DFT results

formula & space group & theory & intraband plasma frequency [eV] & rms band velocity at the Fermi level [×10⁵ m/s] & ρ$_{0λ}$ product [×10⁻¹⁶ Ω m²] & smallest principal plasma frequency [eV] & plasma frequency along the direction where it is highest [eV] & ρ$_{0λ}$ along the best axis [×10⁻¹⁶ Ω m²] \\
\hline
MgB & R-3m & r2SCAN & 5.75 & 8.29 & 13.7 & 4.95 & 6.11 & 12.3 \\
Sr$_2$Ag & C2/m & r2SCAN & 3.25 & 4.56 & 23.3 & 2.87 & 3.85 & 17.6 \\
Y3Rh3Ga & Cmcm & r2SCAN & 2.99 & 3.52 & 21.3 & 2.17 & 4.09 & 12.8 \\
Bi$_3$MgZn$_2$O$_8$ & P-1 & r2SCAN & 1.32 & 2.19 & 67.1 & 0.86 & 1.61 & 45.3 \\